Calculated properties

With PBEsol ΔSCF on r²SCAN+rVV10 geometries, we obtain for a Cl atom (bonded to Si, and to Ge of the surface) of intact adsorbed Si2Cl6 on Ge(100)-p(2×2) (clean, buckled dimers) (adsorbate coverage of 0.78 per nm²) (remark: its lab check passed, but had no case like this; at best metastable, as a reacted form is lower) a Cl 2p3/2 binding energy (referenced to the vacuum level of the adsorbate-free surface, calibrated to one measured line) of 204.32 eV. Calculations on the Σ5 (210)[001] symmetric tilt grain boundary of face-centred cubic iridium (uniaxial strain along the GB normal at 0 K with no lateral strain, 30-site bicrystal supercell, shortest dimension 3.9 Å, 13 Å between GBs, E_cut = 450 eV, zero strain at the clean bicrystal length, positive in tension) with r2SCAN (remark: a rearranged structure's, as it has already given way in part) yield a normal stress under 12% tensile strain of 20.4 GPa, a normal stress under 15% tensile strain of 27.5 GPa and a normal stress under 18% tensile strain of 32.1 GPa. Calculations on antipolar Pbca-Hf₀.₇₅Zr₀.₂₅O₂ with 6.25% of the host cations replaced by gallium and 1.56% of the oxygen sites left vacant to compensate (fully relaxed Hf₂₃Zr₇Ga₂O₆₃ supercell, one special quasi-random structure) with LDA (remark: not checked against measurements) yield an energy difference from the polar Pca2_1 phase, E − E(Pca2_1) of -7.0 meV per formula unit. Calculations on a cluster of 6 Mg atoms on adsorbate-free tetragonal W₂N(001) isostructural with β-Mo₂N (unreacted on the surface) with RPBE (remark: the same calculation in r2SCAN+rVV10 missed its lab check; a larger cell may hold a lower, longer shape; the surface is metastable, as it has a lower form) yield a relative energy of the upright or heaped isomer with respect to the flat-lying isomer of 0.93 eV. Calculations on an In atom (bonded to 5 O at 2.08 to 2.38 Å) in non-crystalline In–Ga–Zn oxide with [In]:[Ga]:[Zn] = 5:1:6 (quenched sample no. 6, free of defects) with HSE06 on r²SCAN geometries (remark: such values missed their lab check, which had only other elements; a learned potential made the glass) yield a ¹¹⁵In NQCC (C_Q) of 315 MHz. Calculations on vacant O site near the boundary between non-crystalline HfO₂ and non-crystalline Al₂O₃ (site in the amorphous Al₂O₃ film, 4.1 Å off interface 1, CN = 3 (Al)) with r2SCAN (remark: one site in one model; a metastable level in HSE06; not converged with the cell's size; the same calculation in HSE06 missed its lab check) yield an ε(+1/0) − E_VBM, a-HfO₂ of 2.99 eV. Calculations on Al(acac) adsorbed on Al-terminated NiAl(100) (acac: acetylacetonate) with rev-vdW-DF2 (remark: this method missed its lab check) yield a ΔEf [Al(s), CH₄(g), H₂O(g), H₂(g) reference] of 1.87 eV. Calculations on a silicon dangling bond with C_2O back-bonds near the interface of a SiO₂ layer on 3C-SiC(001) (0.8 Å into the 3C-SiC from interface 1, total charge 0, reaction: Si• + HF → Si-F + H) with r²SCAN + transition-state theory with a kT/h prefactor (remark: one path at one site in one model; the released atom ends up bonded, not free; not checked against measurements) yield an order of magnitude, log10(k/s⁻¹), of the forward rate with zero-point vibrational energy correction at 125 °C of -5.2 and an order of magnitude, log10(k/s⁻¹), of the forward rate with zero-point vibrational energy correction at 400 °C of 2.4. Calculations on gaseous GeCl2Br2 (name: dibromodichlorogermane) with G0W0@ωB97X-D3(BJ)//ωB97X-D3(BJ) (remark: not checked against measurements) yield a binding energy of occupied level 10, counted from the highest, with levels of like energy grouped of 24.9 eV, a binding energy of occupied level 11, counted from the highest, with levels of like energy grouped of 25.6 eV and a binding energy of occupied level 12, counted from the highest, with levels of like energy grouped of 26.5 eV. Calculations on an isolated Zn adatom at the B-type step (triangular microfacet) on Ag(111) with transition-state theory on PBEsol with r²SCAN+rVV10's prefactor (remark: the same calculation in r2SCAN+rVV10 missed its lab check on barriers) yield an edge-diffusion jump rate per path along the base of the step at 25 °C of 7.8e+07 s⁻¹, an edge-diffusion jump rate per path along the base of the step at 100 °C of 5.9e+08 s⁻¹, an edge-diffusion jump rate per path along the base of the step at 250 °C of 6e+09 s⁻¹ and an edge-diffusion jump rate per path along the base of the step at 400 °C of 2.1e+10 s⁻¹. Calculations on the aqueous cleavage of the Zr-O bond of Zr(OSiH3)2(OH)-OSiH3 (a cluster model of a silicate of Zr) by F⁻ (3 further explicit waters, etchant at 1 mol/L, an alternative to the lowest path found, a path on which the metal first binds the new group) with ωB97M-V/SMD//B3LYP-D4 (remark: this method missed its lab check; the metal has fewer neighbors than in many solids, so may react far more easily than its film; the metal may hold too few waters; ωB97M-V's barriers on metals are below measured ones; forms with a further bridge, which can be much lower, were left out) yield a maximum Gibbs energy rise from the reactants or any minimum to a later transition state at 25 °C of 74.1 kJ/mol. With PBEsol, we obtain for a cluster of 4 tungsten atoms on the otherwise adsorbate-free (110) face of rutile TiO₂ (most favorable adsorption geometry found, cluster unreacted with the surface) (remark: the same calculation in r2SCAN+rVV10 missed its lab check; depends on the slab's thickness) a formation energy per metal atom (reference: bulk metal) of 2.72 eV and a binding energy per atom relative to free atoms (positive = bound) of 6.43 eV. With G0W0@ωB97X-D3(BJ)//ωB97X-D3(BJ), we obtain for gaseous GeCl2(thf) (name: dichloro(tetrahydrofuran)germanium) (remark: not checked against measurements) a binding energy of occupied level 18, counted from the highest, with levels of like energy grouped of 20.6 eV, a binding energy of occupied level 19, counted from the highest, with levels of like energy grouped of 20.7 eV, a binding energy of occupied level 20, counted from the highest, with levels of like energy grouped of 23.9 eV, a binding energy of occupied level 21, counted from the highest, with levels of like energy grouped of 24.3 eV, a binding energy of occupied level 22, counted from the highest, with levels of like energy grouped of 24.4 eV and a binding energy of occupied level 23, counted from the highest, with levels of like energy grouped of 25.9 eV. Calculations on a short-circuited Nb(110)/Hf₀.₅Zr₀.₅O₂(001)/Nb(110) capacitor with a polar Pca2_1 film (8 cation planes thick, ordered alloy, bcc Nb strained to fit the film, abrupt single-domain model, polarization counted from cubic fluorite, polarized from bottom to top, with one O moved from the film's outermost layer into the electrode at the bottom interface, one per 79 Å², neutral cell) with PBEsol with a finer k-mesh on r²SCAN+rVV10 geometries (remark: the same calculation in r2SCAN+rVV10 missed its lab check) yield an O transfer energy from the film into the electrode of 0.90 eV. With PBEsol on HSE06 geometries, we obtain for the complex formed by an oxygen monovacancy and substitutional gallium on the aluminum site in θ-Al₂O₃ in C2/m (spin-1/2 center with net charge -1 and roughly C1 symmetry, on the aluminum site surrounded by 4 O at 1.77 Å on average and the oxygen site surrounded by 3 Al at 1.79 Å on average) a sum of Al atomic spin populations of 0.48 electrons, a sum of Ga atomic spin populations of 0.16 electrons and a sum of O atomic spin populations of 0.36 electrons. With r²SCAN molecular dynamics, we obtain for the recoil ejection of Si from the surface of bare Si0.5Ge0.5(100), with buckled dimers (p(2×2)) (kick along the outward normal to the Si atom, which has 3 Si-Ge and 1 Si-Si bonds to the surface and lies 1.55 Å below the highest atom, 1.22 nm² cell at 0 K, one trajectory after a recoil of 9.686 eV) a local moment μ_Si (within atomic spheres, t = 6.72 fs) of 0.00 Bohr magnetons, a local moment μ_Si (within atomic spheres, t = 14.07 fs) of 0.00 Bohr magnetons, a local moment μ_Si (within atomic spheres, t = 20.79 fs) of 0.00 Bohr magnetons, a local moment μ_Si (within atomic spheres, t = 29.3 fs) of 0.03 Bohr magnetons, a local moment μ_Si (within atomic spheres, t = 38.2 fs) of 0.02 Bohr magnetons and a local moment μ_Si (within atomic spheres, t = 49.73 fs) of 0.20 Bohr magnetons. Calculations on substitutional indium on the hafnium site in polar orthorhombic HfO₂ in Pca2₁ (net charge +1, spin quantum number 1, approx. C1 local symmetry) with DD-PBE0 on HSE06 geometries (remark: a lower, rearranged state exists; the electron may be partly the host's own) yield a sum of Hf atomic spin populations of -0.07 electrons, a sum of In atomic spin populations of 0.00 electrons and a sum of O atomic spin populations of 2.07 electrons. Calculations on substitutional rhenium on the gallium site in monoclinic indium gallium zinc oxide InGaZnO₄ in P2/m (Ga and Zn ordered in rows, charge +1, spin 3/2, about C1 symmetry, nucleus: Zn with 4 O at 1.95 to 1.98 Å, 3.52 Å from the atom with the most spin) with DD-PBE0 on HSE06 geometries yield an eQV_zz/h (⁶⁷Zn) of -8.01 MHz and a net spin within the atom's Voronoi cell of 0.013 electrons. With rev-vdW-DF2, we obtain for HCOOH* → CHOH* + O* on Ru(0001) precovered with 4.9 C₂H₅/nm² (supercell area of 1.02 nm²) (remark: the layer has a lower arrangement that the search missed; the barrier may be too high, as the path starts above the reactants' lowest state; the search may have missed a lower arrangement of the layer) a d(O–C) at the transition state for the bond being cleaved of 1.87 Å, a magnitude of the TS imaginary frequency with the slab atoms held fixed of 249 cm^-1, a net QTAIM charge on the adsorbate in the transition state of -0.75 e and a zero-point energy correction to the forward activation energy of 0.00 eV. Calculations on substitutional barium on the silicon site in zircon-type HfSiO₄ (best-case growth conditions for incorporation, μ_Ba = -5.95 eV and μ_Si = -7.1 eV with the elemental standard states as zero) with r²SCAN with HSE06 band edges (remark: not converged with the cell's size; an unsure finite-size correction; not checked against measurements) yield a formation energy E_f of the defect with charge +4 for a Fermi level at the top of the valence band of 6.33 eV. With r2SCAN, we obtain for tetragonal P42/nmc Hf₀.₅Zr₀.₅O₂ with N occupying 3.12% of anion sites and compensating V_O on 1.56% of O sites (epitaxially strained to the (111) plane of the polar phase at 0% biaxial strain, in its own lowest-energy orientation, single Hf₁₆Zr₁₆O₆₁N₂ SQS) (remark: not checked against measurements; the tetragonal cell is distorted, and is tetragonal only on average) a mean high-frequency relative permittivity of 4.98. Calculations on substitutional yttrium on the aluminum site in cubic ordered In₀.₂₅Al₀.₇₅P in P4̄3m (atomically ordered alloy) with r2SCAN yield an yttrium Bader net charge at a total defect charge of 0 of 1.85 e. With rev-vdW-DF2, we obtain for the reaction Ni(iPr-dad)* → Ni* + iPr-dad* on Al-terminated Ni2Al3(10-11) (iPr-dad: 1,4-diisopropyl-1,4-diazabutadiene) (remark: this method puts whole depositions too far uphill; the surface itself rearranges) a reaction energy with each species adsorbed separately of -0.15 eV. Calculations on the transition state in the aqueous cleavage of the Al-N bond of AlCl2(H2O)-NH2 (a cluster model of AlN) by OH⁻ (3 further explicit waters, etchant at 1 mol/L, hydrolysis; at this point: Al-N breaks) with ωB97M-V/SMD//B3LYP-D4 yield a Wiberg bond index of the Al–N bond to the leaving group of 0.11, an IAO-derived charge of the aluminum center of 1.21 e and an IAO atomic charge on the departing N atom of -0.84 e.